formula & symmetry & system & method & remark & workfunction [eV] & experimental value \\
\hline
scandium monogermanide & Cmcm & (010) face, 10.1-Å-thick slab & GGA-PBE & - & 2.8 & - \\
rock-salt germanium carbide & - & (001) face, 19.5-Å-thick slab & r2SCAN meta-GGA & - & 4.6 & - \\
CoAl3 & Pm-3m & (111) face, 6.5-Å-thick slab & GGA-PBEsol & - & 4.4 & - \\
AgSe & F-43m & (110) face, 6.2-Å-thick slab & GGA-PBE & - & 5.7 & - \\
V2ClF2Br3 & - & free-standing 2D crystal & GGA-PBE & doubtful & 5.8 & - \\
HfWO4 & P2_1 & (001) face, 10.3-Å-thick slab & GGA-PBEsol & - & 2.7 & - \\
ordered Sn0.5Si0.5C & P6_3mc & (10-10) face, 14.5-Å-thick slab & r2SCAN meta-GGA & - & 5.1 & - \\
IrCuAl4 & R-3m & (11-20) face, 4.1-Å-thick slab & GGA-PBE & - & 4.5 & - \\
PdCd3 & Pm-3m & (111) face, 4.8-Å-thick slab & vdW-DF-cx & doubtful & 4.1 & - \\
rutile VO2 & P42/mnm & (001) surface, 5.6 Å film & GGA-PBEsol & - & 4.8 & VO2 (P21/c): work function = 4.81 eV \\
MoIr3 & Pm-3m & (111) face, 6.7-Å-thick slab & GGA-PBEsol & - & 5.4 & - \\
Ti2GaSeS2 & C2 & (100) face, 14.1-Å-thick slab & GGA-PBE & - & 5.2 & - \\
GeSb2Te4 & - & neutral Sb-on-Te antisite (next to 3 Ge and 3 Sb) in a sheet, 28-atom cell & GGA-PBEsol & doubtful & 5.1 & - \\
Y3I2Cl & - & sheet & HSE06 hybrid DFT & - & 4.4 & - \\
vanadium oxymonochloride & Pmmn & free-standing 2D crystal, 1-layer & PBE+D3(BJ) & - & 5.2 & - \\
SnSeTe & P3m1 & free-standing 2D crystal, 1-layer & PBE+D3(BJ) & doubtful & 4.9 & - \\